First-principles data

Crystal	Space group	Case	Functional	Remark	Cu 2p ΔBE (initial state, defective minus perfect crystal, 2-atom average at 3.5 Å from the defect center) [eV]	Cu 2p binding energy shift relative to defect-free bulk in the initial-state approximation (single atom 3.9 Å from the defect centre) [eV]	Cu 2p binding energy shift relative to defect-free bulk in the initial-state approximation (single atom 4.9 Å from the defect centre) [eV]	Cu 2p binding energy shift relative to defect-free bulk in the initial-state approximation (single atom 5.6 Å from the defect centre) [eV]
Cu2O	Pn-3m	interstitial H, charge +1	r2SCAN	such values missed their lab check, which had only other elements	0.40	0.55	0.55	0.55